Simulation summary

We ran r²SCAN on germanium on the zirconium site adjacent to titanium on the zirconium site in monoclinic ZrO2 in P21/c, monoclinic and found that its E_bind (positive = bound) for Ge_Zr⁺ + Ti_Zr⁰ -> (Ge_Zr-Ti_Zr)⁺ is 0.31 eV, its E_bind (positive = bound) for Ge_Zr⁰ + Ti_Zr⁰ -> (Ge_Zr-Ti_Zr)⁰ is 0.18 eV, its E_bind (positive = bound) for Ge_Zr²⁻ + Ti_Zr⁰ -> (Ge_Zr-Ti_Zr)²⁻ is 0.22 eV and its E_bind (positive = bound) for Ge_Zr²⁻ + Ti_Zr⁻ -> (Ge_Zr-Ti_Zr)³⁻ is -0.11 eV.
We ran HSE06 on a random alloy of Te0.75Se0.25O3 in R-3c and found that its computed SOC-corrected band gap is 2.54 eV and its computed band-gap bowing is 1.26 eV.
We ran r2SCAN with HSE06 band edges on a native oxygen interstitial in SrBi6O20P4 in P-1, triclinic (optimal growth conditions for forming the defect) and found that its formation energy with the Fermi level at midgap is 2.21 eV.
We ran HSE06 on the (01-12) surface of Cu2NiMn3O8 in R-3m (ending in half a plane of Cu over Mn2O4, from the bulk band edges) and found that its E_vac − E_VBM is 5.39 eV.
When ordered Mg0.75Zn0.25O in Pm-3m, cubic is calculated with r2SCAN with HSE06 band edges, the p-type pinning energy E_pin(p) − E_VBM is -0.25 eV and the n-type doping limit below the CBM is 0.79 eV.
When barium vacancy migration in Bi2Ba2O5 in P21/c, monoclinic (ion charge: 2, path: the easiest that leads in all three directions) is calculated with r2SCAN on a learned potential's paths, the migration energy for three-dimensional diffusion is 5.65 eV.
We ran r2SCAN+rVV10 with HSE06 band edges on interstitial S in BaSnS3 in Pnma (in the growth that favours it most) and found that its formation energy with the Fermi level at midgap is 1.57 eV.
When a neutral vacant arsenic site in FeAsO4 in P-1, triclinic (As-rich limit) is calculated with r2SCAN+U, the net moment change is 1 μ_B.
When carbon on the nitrogen site in LiN3 in C2/m, monoclinic (2d (0, 0.5, 0.5), μi fixed by equilibrium with the decomposition products) is calculated with r2SCAN with HSE06 band edges (remark: further charges may be stable), the charge-state 0 formation energy (EF at the VB maximum) is 1.58 eV and the charge-state -1 formation energy (EF at the VB maximum) is 3.92 eV.
When the (100) surface plane of tau-boride Co21Nb2B6 (terminated by a half layer of Nb, with B beneath) is calculated with r²SCAN, the E_vac − EF is 3.88 eV.
We ran r²SCAN on a self-trapped hole in Ag2MgSnS4 in I-4 (remark: no self-trapped carrier was found) and found that its polaron binding energy is 0.00 eV.
When the (010) surface plane of ordered CdTe0.25Se0.75 in Pmm2, orthorhombic (CdTe-terminated, with CdSe beneath, from the bulk band edges) is calculated with r2SCAN+rVV10, the E_vac − E_VBM is 5.64 eV.
We ran r²SCAN on the (110) surface plane of Ta3B2 in P4/mbm, tetragonal (Ta-terminated, with 2 Ta beneath and, on the other side, B-terminated, with Ta2B2 beneath) and found that its average surface energy of the two slab faces is 3.57 J/m^2 and its mean surface stress (fxx + fyy)/2 (tension positive) is 3.5 N/m.
We ran r2SCAN+rVV10 on PtTa2Se2S4 in C2/m, monoclinic and found that its average volume per atom is 20.4 Å^3/atom.
When a sulfur-on-phosphorus antisite in CuGePS in R3m, rhombohedral (optimal growth conditions for forming the defect) is calculated with r2SCAN with HSE06 band edges, the formation energy with the Fermi level at midgap is 1.12 eV.
We ran r2SCAN+rVV10 on a pair of K_Pd and Pd_K antisite defects in PdK4P2S8 in P-1, triclinic (charge: 0) (remark: ends as another defect, in which an exchanged atom lies far from the site that it was given) and found that its close anti-site pair energy is 1.93 eV.
We ran HSE06 on oxygen on the phosphorus site in ordered In0.75Ga0.25P in P-43m, cubic and found that its ε(+/0) − Ev is 1.27 eV, its Ec − ε(+/0) is 0.30 eV, its ε(0/-) − Ev is 1.34 eV and its Ec − ε(0/-) is 0.23 eV.
When the (010) surface plane of Cu2GeTeS2 in Imm2, orthorhombic (Cu-terminated, with S beneath) is calculated with r²SCAN, the surface energy is 0.40 J/m^2.
We ran r2SCAN+rVV10 on the (110) surface of Hg2CdSeS2 in Cmc21 (ending in HgCdSeS over Hg2S2, from the bulk band edges) and found that its E_vac − E_VBM is 5.76 eV.
We ran r2SCAN+rVV10 with HSE06 band edges on Br on Se's site in TeSe5 in C2 (site 4c at 0.11 0.61 0.34) and found that its unpaired-electron count n_unp at a net charge of +1 is 0.00, its unpaired-electron count n_unp at a net charge of 0 is 1 and its unpaired-electron count n_unp at a net charge of -1 is 0.00.
We ran r2SCAN with HSE06 band edges on a vacant oxygen site in calcite-type ScBO3 (optimal growth conditions for forming the defect) and found that its charge-state -4 formation energy (EF at the VB maximum) is 27.10 eV.
When Ga vacancy in Sr2GaSbO6 in I4/m is calculated with HSE06, the ε(3+/+) − Ev is 0.72 eV, the Ec − ε(3+/+) is 2.51 eV, the ε(+/0) − Ev is 1.11 eV and the Ec − ε(+/0) is 2.12 eV.
We ran PBE0 on sodium on the zinc site adjacent to sodium on the zinc site in B4 ZnO and found that its ε(-/2-) − Ev is 1.41 eV.
We ran r2SCAN+rVV10 on Nb3I7Br in Cm, monoclinic and found that its vacuum level difference between the two sides of the monolayer is 0.33 eV, its net moment μ_net of the free-standing layer is 1 μB per formula unit, its monolayer thickness between outermost atomic centers is 3.86 angstrom, its relaxation strain of the exfoliated layer is 0.0 %, its interlayer spacing in the crystal is 6.97 angstrom and its nearest atom-pair distance across the interlayer gap is 3.84 angstrom.